DFT results

Q: What does rev-vdW-DF2 give for the reaction RuO(acac)* → Ru(acac)* + O* on Ru(10-15) (acac: acetylacetonate)?
A: The breaking Ru-O bond distance at the TS is 3.16 angstrom, the imaginary frequency of the transition state (magnitude, rigid slab) is 145 1/cm, the net charge on the adsorbate at the saddle point (Bader partitioning) is -1.27 e and the zero-point energy correction to the forward activation energy is -0.02 eV.